tetragonal RhTaZr2 [P4/mmm] by r2SCAN -> resistivity times mean free path, ρλ (in the basal plane) 9.085 10⁻¹⁶ Ω m², resistivity times mean free path, ρλ (along c) 20.73 10⁻¹⁶ Ω m²
rhombohedral CoZrSi2 [R-3m] by SG4 -> resistivity times mean free path, ρλ (in the basal plane) 9.299 10⁻¹⁶ Ω m², resistivity times mean free path, ρλ (along c) 17.21 10⁻¹⁶ Ω m²
tetragonal PdPt2 [I4/mmm] by r2SCAN -> resistivity times mean free path, ρλ (in the basal plane) 4.312 10⁻¹⁶ Ω m², resistivity times mean free path, ρλ (along c) 4.380 10⁻¹⁶ Ω m²
tetragonal CuAgCoTi [P4mm], at 4 GPa by r2SCAN -> resistivity times mean free path, ρλ (in the basal plane) 10.34 10⁻¹⁶ Ω m², resistivity times mean free path, ρλ (along c) 12.01 10⁻¹⁶ Ω m²
Ti2Ge [I4/mmm] by r2SCAN -> resistivity times mean free path, ρλ (in the basal plane) 31.05 10⁻¹⁶ Ω m², resistivity times mean free path, ρλ (along c) 15.63 10⁻¹⁶ Ω m²
V3Mo2Rh [P4/mmm] by PBEsol -> resistivity times mean free path, ρλ (in the basal plane) 10.36 10⁻¹⁶ Ω m², resistivity times mean free path, ρλ (along c) 15.12 10⁻¹⁶ Ω m², Poisson's ratio (Hill average) 0.368, longitudinal speed of sound in a polycrystal 6.131 km/s, transverse speed of sound in a polycrystal 2.802 km/s, elastic Debye temperature 391.9 K
tetragonal GaInAsSb [P4mm], -0.75% biaxial strain in the (001) plane by r2SCAN -> resistivity times mean free path, ρλ (in the basal plane) 11.78 10⁻¹⁶ Ω m², resistivity times mean free path, ρλ (along c) 61.21 10⁻¹⁶ Ω m², energy relative to the unstrained cell 1.089 meV/atom, mean in-plane stress, positive in tension -0.819 GPa
tetragonal NiTi2 [I4/mmm] by PBEsol -> resistivity times mean free path, ρλ (in the basal plane) 9.394 10⁻¹⁶ Ω m², resistivity times mean free path, ρλ (along c) 11.95 10⁻¹⁶ Ω m²
rhombohedral InGeTe2 [R-3m], +1.5% biaxial strain in the (0001) plane by PBEsol -> resistivity times mean free path, ρλ (in the basal plane) 15.81 10⁻¹⁶ Ω m², resistivity times mean free path, ρλ (along c) 12.86 10⁻¹⁶ Ω m², energy relative to the unstrained cell 2.132 meV/atom, mean in-plane stress, positive in tension 0.850 GPa
hexagonal MoAs [P-6m2], -3% uniaxial strain along [0001] by optB86b-vdW -> resistivity times mean free path, ρλ (in the basal plane) 13.60 10⁻¹⁶ Ω m², resistivity times mean free path, ρλ (along c) 9.960 10⁻¹⁶ Ω m², energy relative to the unstrained cell 13.79 meV/atom, uniaxial stress, positive in tension -9.135 GPa
Pd [Fm-3m], +1.5% biaxial strain in the (111) plane by rMS-RPBEl -> resistivity times mean free path, ρλ (in the basal plane) 4.734 10⁻¹⁶ Ω m², resistivity times mean free path, ρλ (along c) 3.621 10⁻¹⁶ Ω m², energy relative to the unstrained cell 5.044 meV/atom, mean in-plane stress, positive in tension 3.592 GPa
tetragonal Ta2Ge [I4/mmm] by PBEsol -> resistivity times mean free path, ρλ (in the basal plane) 14.40 10⁻¹⁶ Ω m², resistivity times mean free path, ρλ (along c) 9.177 10⁻¹⁶ Ω m²
LaPdIrGe2 [I-4m2] by PBEsol -> resistivity times mean free path, ρλ (in the basal plane) 14.73 10⁻¹⁶ Ω m², resistivity times mean free path, ρλ (along c) 19.08 10⁻¹⁶ Ω m², Poisson's ratio (Hill average) 0.357, longitudinal speed of sound in a polycrystal 4.072 km/s, transverse speed of sound in a polycrystal 1.922 km/s, elastic Debye temperature 243.2 K
tetragonal GaNiHf [I4mm] by r2SCAN -> resistivity times mean free path, ρλ (in the basal plane) 8.924 10⁻¹⁶ Ω m², resistivity times mean free path, ρλ (along c) 11.36 10⁻¹⁶ Ω m²
rhombohedral Sc2SeTe [R-3m] by r2SCAN -> resistivity times mean free path, ρλ (in the basal plane) 16.95 10⁻¹⁶ Ω m²
tetragonal CuCaBa [P4/nmm] by PBEsol -> resistivity times mean free path, ρλ (in the basal plane) 15.32 10⁻¹⁶ Ω m², resistivity times mean free path, ρλ (along c) 18.55 10⁻¹⁶ Ω m², Poisson's ratio (Hill average) 0.290, longitudinal speed of sound in a polycrystal 2.888 km/s, transverse speed of sound in a polycrystal 1.571 km/s, elastic Debye temperature 165.1 K
tetragonal ZnAgAuPt [P4mm] by r2SCAN -> resistivity times mean free path, ρλ (in the basal plane) 10.12 10⁻¹⁶ Ω m², resistivity times mean free path, ρλ (along c) 11.38 10⁻¹⁶ Ω m²
tetragonal Hf2As3S [P4mm] by PBEsol -> resistivity times mean free path, ρλ (in the basal plane) 13.49 10⁻¹⁶ Ω m², resistivity times mean free path, ρλ (along c) 206.8 10⁻¹⁶ Ω m², Poisson's ratio (Hill average) 0.287, longitudinal speed of sound in a polycrystal 4.745 km/s, transverse speed of sound in a polycrystal 2.594 km/s, elastic Debye temperature 328.5 K
tetragonal GaZrSc2C [P4/mmm] by PBEsol -> resistivity times mean free path, ρλ (in the basal plane) 23.82 10⁻¹⁶ Ω m², resistivity times mean free path, ρλ (along c) 16.16 10⁻¹⁶ Ω m², Poisson's ratio (Hill average) 0.190, longitudinal speed of sound in a polycrystal 7.026 km/s, transverse speed of sound in a polycrystal 4.346 km/s, elastic Debye temperature 550.5 K
tetragonal AlCuNi2 [P4/mmm] by r2SCAN -> resistivity times mean free path, ρλ (in the basal plane) 23.61 10⁻¹⁶ Ω m², resistivity times mean free path, ρλ (along c) 12.70 10⁻¹⁶ Ω m²
trigonal In2La3Ge [P-3m1] by PBEsol -> resistivity times mean free path, ρλ (in the basal plane) 28.53 10⁻¹⁶ Ω m², resistivity times mean free path, ρλ (along c) 27.11 10⁻¹⁶ Ω m², Poisson's ratio (Hill average) 0.360, longitudinal speed of sound in a polycrystal 3.364 km/s, transverse speed of sound in a polycrystal 1.574 km/s, elastic Debye temperature 174.0 K
rhombohedral Sc2MgC [R-3m], on the lattice of MgSc2O by r2SCAN -> resistivity times mean free path, ρλ (in the basal plane) 13.88 10⁻¹⁶ Ω m², resistivity times mean free path, ρλ (along c) 102.8 10⁻¹⁶ Ω m²
rhombohedral Hf2MgC [R3m] by r2SCAN -> resistivity times mean free path, ρλ (in the basal plane) 12.25 10⁻¹⁶ Ω m², resistivity times mean free path, ρλ (along c) 28.80 10⁻¹⁶ Ω m², energy relative to the P63/mmc structure 9.96 meV/atom
hexagonal RuB [P6_3/mmc] by r2SCAN -> resistivity times mean free path, ρλ (in the basal plane) 9.232 10⁻¹⁶ Ω m², resistivity times mean free path, ρλ (along c) 3.669 10⁻¹⁶ Ω m²
tetragonal AgCuLaGe2 [I-4m2] by PBEsol -> resistivity times mean free path, ρλ (in the basal plane) 19.14 10⁻¹⁶ Ω m², resistivity times mean free path, ρλ (along c) 16.25 10⁻¹⁶ Ω m², Poisson's ratio (Hill average) 0.271, longitudinal speed of sound in a polycrystal 4.637 km/s, transverse speed of sound in a polycrystal 2.601 km/s, elastic Debye temperature 323.1 K
hexagonal Rh [P6_3/mmc], +1% biaxial strain in the (0001) plane by r2SCAN -> resistivity times mean free path, ρλ (in the basal plane) 4.345 10⁻¹⁶ Ω m², resistivity times mean free path, ρλ (along c) 3.554 10⁻¹⁶ Ω m², energy relative to the unstrained cell 4.978 meV/atom, mean in-plane stress, positive in tension 5.309 GPa
hexagonal ZrHfB4 [P6/mmm] by PBEsol -> resistivity times mean free path, ρλ (in the basal plane) 21.16 10⁻¹⁶ Ω m², resistivity times mean free path, ρλ (along c) 26.42 10⁻¹⁶ Ω m², Poisson's ratio (Hill average) 0.133, longitudinal speed of sound in a polycrystal 8.195 km/s, transverse speed of sound in a polycrystal 5.330 km/s, elastic Debye temperature 810.4 K
tetragonal Co2HfB2 [I4/mmm] by PBEsol -> resistivity times mean free path, ρλ (in the basal plane) 12.48 10⁻¹⁶ Ω m², resistivity times mean free path, ρλ (along c) 6.161 10⁻¹⁶ Ω m², Poisson's ratio (Hill average) 0.226, longitudinal speed of sound in a polycrystal 6.886 km/s, transverse speed of sound in a polycrystal 4.096 km/s, elastic Debye temperature 628.9 K
rhombohedral HfScN2 [R-3m] by GAM -> resistivity times mean free path, ρλ (in the basal plane) 10.77 10⁻¹⁶ Ω m², resistivity times mean free path, ρλ (along c) 10.41 10⁻¹⁶ Ω m², energy relative to the P4/mmm structure -3.83 meV/atom
tetragonal Pd2LaMgGe [I-4m2] by PBEsol -> resistivity times mean free path, ρλ (in the basal plane) 10.37 10⁻¹⁶ Ω m², resistivity times mean free path, ρλ (along c) 27.01 10⁻¹⁶ Ω m², Poisson's ratio (Hill average) 0.440, longitudinal speed of sound in a polycrystal 3.883 km/s, transverse speed of sound in a polycrystal 1.268 km/s, elastic Debye temperature 158.5 K
hexagonal VTiTaN3 [P-6] by PBEsol -> resistivity times mean free path, ρλ (in the basal plane) 27.59 10⁻¹⁶ Ω m², resistivity times mean free path, ρλ (along c) 14.33 10⁻¹⁶ Ω m², Poisson's ratio (Hill average) 0.262, longitudinal speed of sound in a polycrystal 7.676 km/s, transverse speed of sound in a polycrystal 4.360 km/s, elastic Debye temperature 665.2 K
tetragonal Pt2RhMo3 [P4/mmm] by PBEsol -> resistivity times mean free path, ρλ (in the basal plane) 7.474 10⁻¹⁶ Ω m², resistivity times mean free path, ρλ (along c) 14.79 10⁻¹⁶ Ω m², Poisson's ratio (Hill average) 0.268, longitudinal speed of sound in a polycrystal 5.958 km/s, transverse speed of sound in a polycrystal 3.352 km/s, elastic Debye temperature 453.5 K